{"compound": "MoZr2N3", "space_group": "P-3m1", "system": "-2.4% uniaxial deformation along [0001], cell otherwise fixed", "method": "DFT-PBE", "density of states within about 0.2 eV of the Fermi energy [states/eV per atom]": 0.500}